Calculated properties

We ran r2SCAN+rVV10 on an O atom (in C3H11HfO6Ti; bonded to H and Hf; one of 2 alike) of the adsorbed product of the step Hf-O-H* + Ti(OMe)4 → Hf-O-Ti(OMe)3* + MeOH (earlier: HfCl4 binds at O-H and loses Cl as HCl, then H2O replaces the grafted group's Cl with OH, releasing HCl (three times)) on (101) surface of α-cristobalite SiO₂ with a single-silanol density of 4.9 nm⁻² (adsorption density 0.61 nm⁻²) (remark: the product may have lower forms) and found that its d(O–H) is 0.96 angstrom, its d(O–Hf) is 1.93 angstrom and its vertical offset Δz from the highest non-H atom of the pre-adsorption surface is 2.6 angstrom.
When bcc Mo Σ17 (1 -5 5)/(-7 -1 1) asymmetric grain boundary (61.9°) with interstitial C (MLIP stability rank 34/64 (rank 1 most stable), solute coverage 0.71 atoms/nm²) is calculated with r2SCAN + Landauer transport (remark: this method missed its lab check on pure metals' clean boundaries; may depend on the cell's size), the solute-induced increase in specific grain boundary resistance is -0.027 fΩ m², the resistance-area product is 0.925 fΩ m², the average reflection probability R for electrons incident from the (1 -5 5) grain is 51.3 %, the average reflection probability R for electrons incident from the (-7 -1 1) grain is 54.0 % and the G/A (Landauer) is 0.5692 ×10¹⁵ S/m².
When a Zn atom (bonded to 4 O at 1.93 to 2.02 Å) in a-InGaZnO (In:Ga:Zn = 4:2:3) (pristine structure from quench run 3) is calculated with r2SCAN (remark: such values missed their lab check; a learned potential made the glass), the ⁶⁷Zn C_Q is 33.9 MHz and the electric field gradient asymmetry parameter is 0.30.
When one Y atom on free-standing pristine monolayer 1T-SnS2 is calculated with rev-vdW-DF2 on r2SCAN+rVV10 geometries (remark: the same calculation in r2SCAN+rVV10 missed its lab check; a lower path may be missing; may not be converged), the E_TS (through-sheet penetration, free atom = 0) is -4.22 eV.